Computed values

zinc-blende InP [F-43m], In on P's site, charge +1, spin 3/2, about Td symmetry, nucleus: In with 3 P at 2.54 Å and 1 In at 2.84 Å, 2.84 Å from the atom with the most spin, mean of 4 alike / DFT-HSE06 (remark: the isotropic part lacks core polarization) / isotropic part of the ¹¹⁵In hyperfine interaction 107 MHz / axial hyperfine parameter b for indium-115 (with A∥ = a + 2b) 34.6 MHz
TiO2 (bulk) [P42/mnm], etch reaction TiO2(s) + 4 iPrOH(g) → Ti(OiPr)4(g) + 2 H2O(g) / ωB97M-V//r2SCAN+rVV10 (remark: only r2SCAN+rVV10 has a lab check's verdict) / ΔE_overall per atom removed 0.80 eV
cleavage of AlClI* into AlCl* and I* on the Al/Cu-terminated (101) surface of θ-phase CuAl2 / r2SCAN+rVV10//rev-vdW-DF2 (remark: the same calculation in rev-vdW-DF2 missed its lab check) / forward activation barrier from the adsorbed reactant 0.20 eV
ordered Ga0.25Al0.75P [P-43m], Sb at the Al position, ordered alloy / DFT-HSE06 / charge-state transition level (2+/+) referenced to the VBM 1.28 eV / charge-state transition level (2+/+) under the CBM 1.02 eV / charge-state transition level (+/0) referenced to the VBM 1.70 eV / charge-state transition level (+/0) under the CBM 0.61 eV
bare CoSi2(111), ending in a Si-Co-Si trilayer, surface Si atom (bonded to 4 Co and Si, and to Ti of the adsorbate; 1.5 Å below the adsorbate-free surface's top heavy atom) beside reacted TiBr4 (split into Br3Ti (on Co and Si) and Br (on Co and Si)), coverage 0.91 per nm² / PBEsol ΔSCF on r2SCAN+rVV10 geometries (remark: its lab check passed, but had no case like this; other products may be lower) / Si 2p3/2 core-level binding energy relative to EF (calibrated against one experimental peak) 99.70 eV / ΔBE(Si 2p3/2) vs. the substrate peak 0.12 eV
a-SiO2 surface at a coverage of 4.1 OH/nm², band of the rock of CH3 bonded to N (mixed with the rock of CH3 bonded to C; the higher in wavenumber of 2 such; 2 modes per cell) at the reacting site before the step (O)2Hf(NEtMe)2* + H2O → (O)2Hf(NEtMe)(OH)* + HNEtMe (earlier: Hf(NEtMe)4 binds at O-H and loses NEtMe as HNEtMe, then the grafted group loses NEtMe as HNEtMe to another O-H), lateral cell size 1.5 nm² / DFT-PBEsol (remark: not checked against measurements; one small patch, and a learned potential made the glass; rough, from few k-points) / total in-plane IR intensity per cell (both components added) 67 km/mol
(CH3)2NNH2* dissociation into N(CH3)2* and NH2* on Ru(0001) with 9.8 preadsorbed NH per nm², simulation cell of 1.02 nm² in the surface plane / rev-vdW-DF2 (remark: this method missed its lab check on clean surfaces' barriers; the layer rearranges into a higher form than its reference, and a lower one may exist) / forward activation barrier from the adsorbed reactant 0.71 eV
Ni3Si [Pm-3m], Ir at an interstitial site / RPBE on r2SCAN geometries (remark: not checked against measurements; it pushes an atom of Ni off its site) / solution energy of Ir relative to bulk Ir 3.42 eV
4H-SiC, N-O pair (N_C–O_C), h and k C sites, moment 0 μB for q = +1 and 1 μB for q = 0, metastable structure for q = +1 / DFT-r2SCAN (remark: one charge is never the lowest (negative U); such energies were too low in their lab check) / vertical optical ionization energy, electron to the conduction band, initial charge state 0 1.06 eV / vertical emission energy for radiative hole capture at charge state 0 1.55 eV
InMe3 adsorbed on hydroxylated tetragonal SrTiO3(001), SrO-ended, with 3.3 OH that bridge two Sr and 3.3 lattice OH per nm², coverage 0.83 × 10¹⁴ cm⁻², molecular state / HSE06-D3//r2SCAN+rVV10 (remark: not checked against measurements; the real surface's reconstruction is left out; the surface is metastable, as it has a lower form; a bond of the surface opens) / binding energy to the surface (negative if bound) -1.85 eV
gaseous AlMeCl, name: chloro(methyl)aluminium / binary-encounter-Bethe (BEB) theory on G0W0 levels//ωB97X-D3(BJ) (remark: not checked against measurements) / electron energy at the peak of the ionisation cross section 62 eV
clean Co(0001) surface, surface Co atom (bonded to 9 Co, and to Ti of the adsorbate; 0.1 Å below the adsorbate-free surface's top heavy atom) beside the adsorbed product of the step TiCl4 → TiCl3* + Cl*, surface coverage 1.19 nm⁻² / r2SCAN on r2SCAN+rVV10 geometries (remark: the product may have lower forms) / Bader atomic charge q(Co) in the electronic ground state -0.46 e / final-state partial charge on Co from Bader analysis, including the charge of the core hole -0.47 e / site-resolved Co spin moment in the electronic ground state 1.23 μB / local spin magnetic moment on Co in the core-hole state 0.20 μB
a-GaZnO (Ga:Zn = 1:1), Ga atom (neighbours O at 1.89, 1.96, 2.10, 2.17 and 2.27 Å; H at 1.63 Å; nearest metal Ga at 2.97 Å; 1.63 Å from the defect) at interstitial H (charge -1; as H on metal; nearest metals Ga at 1.6 Å, Zn at 2.2 Å, Ga at 2.5 Å, Zn at 2.9 Å and Zn at 3.0 Å) / HSE06 ΔSCF on r2SCAN geometries (remark: not checked against measurements; a learned potential made the glass; usually not the lowest form at this charge; without the cell's charged background, about 0.2 eV higher per unit of positive charge) / ΔBE(Ga 2p) relative to the Ga mean in the defect-free film -0.30 eV
gaseous SiH3I, name: iodosilane / binary-encounter-Bethe (BEB) theory on G0W0 levels//ωB97X-D3(BJ) (remark: not checked against measurements) / total ionisation cross section σ_ion for 12 eV electrons 0.777 Å² / total ionisation cross section σ_ion for 15 eV electrons 2.53 Å² / total ionisation cross section σ_ion for 20 eV electrons 5.19 Å² / total ionisation cross section σ_ion for 30 eV electrons 8.40 Å² / total ionisation cross section σ_ion for 50 eV electrons 10.1 Å² / total ionisation cross section σ_ion for 70 eV electrons 9.96 Å²
hydroxylated monoclinic HfO2(-111), with 2.3 terminal OH and 2.3 bridging OH per nm², surface Hf atom (bonded to 6 O, and to F of the adsorbate; 1.8 Å below the adsorbate-free surface's top heavy atom) beside intact adsorbed CH3F, coverage 0.76 per nm² / r2SCAN on r2SCAN+rVV10 geometries / Bader atomic charge q(Hf) in the electronic ground state 2.66 e / final-state partial charge on Hf from Bader analysis, including the charge of the core hole 2.81 e
a-GaZnO (Ga:Zn = 1:2), O atom (bonded to 1 Ga and 3 Zn at 1.88 to 2.07 Å), quenched structure 7, no defects / LAK on r2SCAN geometries (remark: such values missed their lab check; a learned potential made the glass) / ¹⁷O quadrupole coupling constant (C_Q) -2.42 MHz
cubic GaAs, Mo at the Ga position, total spin moment of 1 μB in the 0 charge state and 0 μB in the -1 charge state / DFT-HSE06 (remark: the spin is unsure; such energies were too low in their lab check) / vertical optical ionization energy, electron to the conduction band, initial charge state -1 0.18 eV / vertical emission energy for radiative hole capture at charge state -1 1.17 eV / vertical absorption energy for exciting a valence band electron to the defect at charge 0 1.30 eV
amorphous form of In2O3, In atom (bonded to 5 O; 3.72 Å from the defect) at interstitial H (charge -1; as a hydroxyl; nearest metals In at 2.6 Å, In at 2.7 Å, In at 2.7 Å, In at 2.8 Å and In at 2.9 Å) / DFT-r2SCAN (remark: not checked against measurements; a learned potential made the glass; it may ionize in a larger cell; metals trap two of the electrons, and in HSE06 such forms are almost never as stable as charge +1; includes a lasting rearrangement of the glass; without the cell's charged background, about 0.2 eV higher per unit of positive charge; with the core hole its sign may differ) / In 1s XPS binding energy shift (initial-state approximation) referenced to the mean of all In sites in the defect-free film 0.31 eV / defect-induced initial-state shift in the In 1s binding energy of the same atom 0.03 eV
pseudomorphic Cu overlayer on clean cubic TaN(100) / RPBE (remark: the same calculation in r2SCAN+rVV10 missed its lab check on wetting; includes a change of the substrate itself; a soft, vacancy-free slab, unlike the real crystal) / energy cost per atom of growing monolayer 3 from strain-free bulk metal 0.20 eV
amorphous In-Ga-Zn-O (In:Ga:Zn = 3:2:1), Ga atom (bonded to 4 O at 1.81 to 1.99 Å), quenched structure 3, no defects / r2SCAN with semicore states (remark: such values missed their lab check; a learned potential made the glass) / C_Q(⁷¹Ga) -32.0 MHz
HfO2:Be (3.12 cat%) in the monoclinic P21/c phase with compensating V_O on 1.56% of sites, coherent with the (111) plane of the polar phase at -2% biaxial strain, in its own most stable orientation, one SQS supercell (Hf31BeO63) / r2SCAN+rVV10 (remark: the monoclinic phase is strongly distorted) / mean qB(Be) 1.76 e / mean qB(Hf) 2.73 e / mean qB(O) -1.37 e
one Xe atom on free-standing monolayer h-BN with a triangular 16-atom hole (ten B and six N) whose 12 rim atoms are replaced by O, the relaxed defect's two sides differ, and one is called the upper, in its physisorption well on the upper side / r2SCAN+rVV10 / vertical height above the monolayer's mid-plane 0.85 Å / distance to the centre of the defect measured parallel to the sheet 0.00 Å / QTAIM charge of Xe 0.01 e / d_min(guest Xe–sheet O) 3.98 Å / maximal single-atom displacement in the host sheet 0.04 Å / net magnetic moment 0.00 μB
α-Al2O3 [R-3c], Cr at the Al position, charge +2, spin 1/2, about C1 symmetry, nucleus: Cr with 6 O at 1.68 to 1.98 Å, part of the defect and with the most spin / DFT-HSE06 / spin-up minus spin-down electron count in the atom's Voronoi cell 1.152 electrons / s-projected spin magnetization within the atom's PAW sphere 0.006 electrons / site-projected net spin of p character (PAW sphere) 0.016 electrons / d-orbital spin population in the atom's PAW sphere 1.145 electrons
NH2 adsorbates on η2-CuAl(001) with Al/Cu termination, b < c < a axis convention, simulation cell of 1.23 nm² in the surface plane / rev-vdW-DF2 (remark: at best metastable in rev-vdW-DF2; may be far too high, as forms that rebuild the surface were set aside) / work function for an areal density of 12.2 adsorbates per nm² 2.42 eV / mean Bader charge per adsorbate at 12.2 per nm² -0.80 e